optB88-vdW predicts that a two-dimensional structure of HfZrSe2S2 (remark: doubtful: it includes the strain energy of another functional's geometry) has a mixing enthalpy ΔH_mix with respect to HfZrS4 and HfZrSe4 in the same 2D structure of 0.611 meV per atom.